Simulation summary

When the (11-20) face of Ta2CN in P-6m2, no. 187 (d_slab = 8.9 Å) is calculated with BEEF-vdW, the work function φ is 4.64 eV.
When the (010) surface of WIrO4 in Cmmm (6.7 Å film) is calculated with DFT-LDA, the work function φ is 5.35 eV.
When the (010) surface of BaPdIn in C2/m (9.5 Å film) is calculated with MS1, the work function φ is 3.02 eV.
We ran GGA-PBEsol on the (001) face of CuNb2 in P4/nmm, no. 129 (d_slab = 9.0 Å) and found that its work function φ is 3.74 eV.
When the (001) face of CoRb2F4 in I4/mmm, no. 139 (d_slab = 13.7 Å) is calculated with BLYP, the work function φ is 2.09 eV.
We ran optPBE-vdW on the (101) face of Sn2Pd4Ca in I4/mcm, no. 140 (d_slab = 8.7 Å) and found that its work function φ is 4.30 eV.
We ran r²SCAN on the (110) face of Ga6NiLa2 in Fm-3m, no. 225 (d_slab = 9.4 Å) and found that its work function φ is 3.92 eV.
We ran GGA-PBEsol on the (100) surface of CeIr2Sn2 in P4/nmm (4.4 Å film) and found that its work function φ is 3.79 eV.
We ran r²SCAN+D3(BJ)-ATM on the (010) face of AlCa2Si in Amm2, no. 38 (d_slab = 6.6 Å) and found that its work function φ is 3.41 eV.
We ran HSE on a (10-10) film of CsMo3Te3 (about 9 Å thick, with K for the outermost Cs) (remark: doubtful: the k-mesh, or the interpolation on it, may be too coarse) and found that its work function φ is 3.32 eV.
When substitutional Br on the Se site (next to 2 Ti and 1 Zr) in a sheet of Ti2ZrHfSe8 (1 out of 32) is calculated with HSE (remark: doubtful: a missing or small moment may come from starting with too little spin, or none), the work function φ is 5.06 eV.
When a (010) slab of MnIr2Te6 (~8 Å thick, indexed on the ordered crystal's axes, outermost Ir replaced by Nb) is calculated with HSE, the work function φ is 4.90 eV.
When the (11-20) face of TiZrC2 in R-3m, no. 166 (d_slab = 6.4 Å) is calculated with HSE, the work function φ is 3.44 eV.
When the (10-10) surface of Sc2As in P-62m (6.3 Å film) is calculated with HSE, the work function φ is 3.47 eV.
We ran HSE on the (001) face of PtRh4 in I4/m, no. 87 (d_slab = 7.6 Å) and found that its work function φ is 5.39 eV.
When the (001) face of RhScAs in Pnma, no. 62 (d_slab = 15.0 Å) is calculated with SG4, the work function φ is 3.33 eV.
When the (110) face of CrTi2Zr2N5 in I4/mmm, no. 139 (d_slab = 4.4 Å) is calculated with BLYP, the work function φ is 1.92 eV.
When the (100) surface of HfPtPd2 in I4/mmm (5.9 Å film) is calculated with r²SCAN+D3(BJ), the work function φ is 4.33 eV.
When the (110) face of RuMo8 in I4/mmm, no. 139 (d_slab = 19.8 Å) is calculated with r²SCAN+SOC, the work function φ is 4.79 eV.
We ran HISS on the (010) face of Sn2In3Mg in Cmmm, no. 65 (d_slab = 14.3 Å) and found that its work function φ is 4.26 eV.
We ran EV93 on the (100) face of Rh2CeGe2 in I4/mmm, no. 139 (d_slab = 8.2 Å) (remark: doubtful) and found that its work function φ is 3.50 eV.
When the (110) surface of WN in Pm-3m (6.7 Å film) is calculated with r²SCAN+SOC, the work function φ is 3.65 eV. When WN (phase not stated) is measured, the work function is 5 eV (capacitor top electrode material).
We ran GGA-PBEsol on the (001) face of Pb8Te in I4/mmm, no. 139 (d_slab = 10.0 Å) and found that its work function φ is 3.86 eV.
We ran GGA-PBEsol on a (111) slab of In2Ti6N (~10 Å thick, indexed on the ordered crystal's axes, outermost In replaced by Al) and found that its work function φ is 4.28 eV.
When a (100) slab of MoW (about 8 Å thick, with niobium in place of the outermost molybdenum) is calculated with DFT-LDA, the work function φ is 4.28 eV.
When the (10-11) face of RuKO3 in R-3m, no. 166 (d_slab = 8.9 Å) is calculated with AM05, the work function φ is 2.83 eV.
We ran HSE on the (100) surface of Au2PdSn in I-4m2 (8.2 Å film) and found that its work function φ is 4.66 eV.
We ran r²SCAN on the (010) face of TiRb2F5 in Immm, no. 71 (d_slab = 12.6 Å) and found that its work function φ is 2.41 eV.
We ran r²SCAN on the (101) face of YMg4Ca5 in P4/mmm, no. 123 (d_slab = 7.6 Å) (remark: doubtful: the cells may differ in a second way, such as a distortion that only some of them made, so their differences needn't come from the stated change) and found that its work function φ is 2.90 eV.
We ran vdW-DF on the (010) face of La6Te3SeS2 in C2/m, no. 12 (d_slab = 19.3 Å) and found that its work function φ is 2.38 eV.
When the (100) surface of Nb2MoGa2 in P4/mbm (6.7 Å film) is calculated with r²SCAN, the work function φ is 4.30 eV.
When a (101) slab of Bi2PdLa (~8 Å thick, indexed on the ordered crystal's axes, outermost Bi replaced by Pb) is calculated with DFT-LDA, the work function φ is 4.37 eV.